Calculated properties

r2SCAN-D4/SMD//B3LYP-D4 predicts that the Si-N cleavage reaction in the SiN_x wet etch by aqueous HF (model cluster Si(OH)2F-NHSiH3) (3 further explicit waters, etchant at 1 mol/L, associative path) (remark: this method missed its lab check; the change with temperature is unreliable; ωB97M-V's Si-N barriers are far below those from measured etch rates) has a common logarithm of the transition-state theory (TST) rate per bond per second in 1 molar etchant at 80 °C of 6.4.
LC-ωPBE-D3(BJ)/SMD//B3LYP-D4 gives hydrolysis of the Si–Ge bond in the SiGe cluster model SiH(GeH3)F-GeH3 by H2O in aqueous solution (3 further explicit waters, in pure water, associative path) (remark: this method missed its lab check; the change with temperature is unreliable; ωB97M-V's barriers for Ge and SiGe are far above those from measured etch rates) a log10 of the per-bond transition state theory rate in s⁻¹ at 80 °C in pure H2O of -1.5 and a log10 of the per-bond transition state theory rate in s⁻¹ at 160 °C in pure H2O of -0.3.
LC-ωPBE-D3(BJ)/SMD//B3LYP-D4 gives Ge-O bond breaking by F⁻(aq) in GeO2 modeled as a GeCl(OH)2-OGeH3 cluster (3 further explicit waters, etchant at 1 mol/L, associative path) (remark: this method missed its lab check; the change with temperature is unreliable) a common logarithm of the transition-state theory (TST) rate per bond per second in 1 molar etchant at 80 °C of 1.4.
LC-ωPBE-D3(BJ)/SMD//B3LYP-D4 predicts that silicon–carbon bond cleavage by HF under aqueous conditions for SiC or SiCO modeled as the cluster SiF3-CH(SiH3)2 (3 further explicit waters, etchant at 1 mol/L, associative path) (remark: this method missed its lab check; the change with temperature is unreliable) has a common logarithm of the transition-state theory (TST) rate per bond per second in 1 molar etchant at 80 °C of -10.7.
LC-ωPBE-D3(BJ)/SMD//B3LYP-D4 predicts that the aqueous Al(OH)2(H2O)-OAl(OH)2(H2O) + H2PO4⁻ reaction (Al–O cleavage, Al2O3 cluster model) (3 further explicit waters, etchant at 1 mol/L, a path on which the metal first binds the new group) (remark: this method missed its lab check; the change with temperature is unreliable; the metal has fewer neighbors than in many solids, so may react far more easily than its film; the metal may hold too few waters; ωB97M-V's barriers on metals are below measured ones; forms with a further bridge, which can be much lower, were left out) has a common logarithm of the transition-state theory (TST) rate per bond per second in 1 molar etchant at 80 °C of 6.7 and a common logarithm of the transition-state theory (TST) rate per bond per second in 1 molar etchant at 160 °C of 7.8.
PBE0-D3(BJ)/SMD//B3LYP-D4 gives the Si-N cleavage reaction in the SiN_x wet etch by aqueous HF (model cluster Si(NH2)2F-NHSiH3) (2 further explicit waters, etchant at 1 mol/L, associative path) (remark: this method missed its lab check; the change with temperature is unreliable; probably overstates the barrier, as another protonated group would leave first; ωB97M-V's Si-N barriers are far below those from measured etch rates) a common logarithm of the transition-state theory (TST) rate per bond per second in 1 molar etchant at 80 °C of 4.2.
LC-ωPBE-D3(BJ)/SMD//B3LYP-D4 predicts that the aqueous cleavage of the Si-O bond of SiF2-O in the ring SiF2O(SiH2O)2 (a cluster model of strained SiO2) by OH⁻ (3 further explicit waters, etchant at 1 mol/L, associative path) (remark: this method missed its lab check; the change with temperature is unreliable) has a common logarithm of the transition-state theory (TST) rate per bond per second in 1 molar etchant at 80 °C of 6.5.
ωB97M-V/C-PCM//B3LYP-D4 predicts that the aqueous cleavage of the Hf-O bond of Hf(OH)3-OY(OH)2(H2O) (a cluster model of doped or mixed HfO2) by water (3 further explicit waters, in pure water, hydrolysis) (remark: this method missed its lab check; the change with temperature is unreliable; the metal has fewer neighbors than in many solids, so may react far more easily than its film; the metal may hold too few waters; ωB97M-V's barriers on metals are below measured ones; forms with a further bridge, which can be much lower, were left out) has a log10 of the per-bond transition state theory rate in s⁻¹ at 80 °C in pure H2O of -1.7 and a log10 of the per-bond transition state theory rate in s⁻¹ at 160 °C in pure H2O of 0.7.
r2SCAN-D4/SMD//B3LYP-D4 predicts that H2F3⁻ attack on Si(OH)3-OH in aqueous solution with Si–O bond cleavage (3 further explicit waters, etchant at 1 mol/L, associative path) (remark: this method missed its lab check; the change with temperature is unreliable) has a common logarithm of the transition-state theory (TST) rate per bond per second in 1 molar etchant at 80 °C of 4.8.
PBE0-D3(BJ)/SMD//B3LYP-D4 predicts that the Si–Ge bond-breaking step in the wet etching of SiGe (modeled by the SiH2(GeH3)-GeH3 cluster) by aqueous HF with HCl (3 further explicit waters, etchant at 1 mol/L, its parts already together, direct path with no adduct) (remark: this method missed its lab check; the change with temperature is unreliable; ωB97M-V's barriers for Ge and SiGe are far above those from measured etch rates) has a log₁₀(k_TST/s⁻¹) per bond (80 °C, [preassociated etchant] = 1 M) of -6.3.
LC-ωPBE-D3(BJ)/SMD//B3LYP-D4 predicts that the cleavage of the B–O bond in the borosilicate glass model cluster B(OH)2-OSi(OH)3 by aqueous NH3 (3 further explicit waters, etchant at 1 mol/L, associative path) (remark: this method missed its lab check; the change with temperature is unreliable) has a common logarithm of the transition-state theory (TST) rate per bond per second in 1 molar etchant at 80 °C of -3.1.
PBE0-D3(BJ)/SMD//B3LYP-D4 gives aqueous-phase scission of the tungsten–oxygen bond in WO2(OH)-OWO2OH (a molecular model for WO3) by H2O2 (whose oxygen–oxygen bond stays intact) (3 further explicit waters, etchant at 1 mol/L, a path on which the metal first binds the new group) (remark: this method missed its lab check; the change with temperature is unreliable; a lower path may exist; the metal has fewer neighbors than in many solids, so may react far more easily than its film; the metal may hold too few waters; ωB97M-V's barriers on metals are below measured ones; forms with a further bridge, which can be much lower, were left out) a common logarithm of the transition-state theory (TST) rate per bond per second in 1 molar etchant at 80 °C of 5.0.
r2SCAN-D4/SMD//B3LYP-D4 gives the aqueous cleavage of the Ge-H bond of GeH(GeH3)2-H (a cluster model of germanium) by water (helped by NH3) (3 further explicit waters, etchant at 1 mol/L, direct path with no adduct) (remark: this method missed its lab check; the change with temperature is unreliable; ωB97M-V's barriers for Ge and SiGe are far above those from measured etch rates) a common logarithm of the transition-state theory (TST) rate per bond per second in 1 molar etchant at 80 °C of -7.5.
LC-ωPBE-D3(BJ)/SMD//B3LYP-D4 gives the aqueous SiH(SiH3)2-GeH3 + HF2⁻ reaction (Si–Ge cleavage, SiGe cluster model) (3 further explicit waters, etchant at 1 mol/L, associative path) (remark: this method missed its lab check; the change with temperature is unreliable; a lower path may exist; ωB97M-V's barriers for Ge and SiGe are far above those from measured etch rates) a common logarithm of the transition-state theory (TST) rate per bond per second in 1 molar etchant at 80 °C of -7.5.
ωB97M-V/C-PCM//B3LYP-D4 predicts that the aqueous reaction of [PH(O)2-F]⁻ with OH⁻ that breaks the P–F bond (3 further explicit waters, etchant at 1 mol/L, direct path with no adduct) (remark: this method missed its lab check; the change with temperature is unreliable; continuum solvation is poor at so high a charge) has a common logarithm of the transition-state theory (TST) rate per bond per second in 1 molar etchant at 80 °C of -1.5.
PBE0-D3(BJ)/SMD//B3LYP-D4 predicts that aqueous-phase oxidation of the Ge-H bond in the Ge(GeH3)2F-H cluster model of Ge by the HO2⁻ anion (3 further explicit waters, etchant at 1 mol/L, multistep oxidation) (remark: this method missed its lab check; the change with temperature is unreliable; ωB97M-V's barriers for Ge and SiGe are far above those from measured etch rates) has a common logarithm of the transition-state theory (TST) rate per bond per second in 1 molar etchant at 80 °C of -2.0.